DFT results

With r2SCAN, we obtain for LaSn (Cmcm) an ε′(633 nm) of 6.3 and an ε″(633 nm) of 16.
With r2SCAN, we obtain for Ba3Ca12Mg (P4/mmm) an ε′(633 nm) of -8.3 and an ε″(633 nm) of 6.1.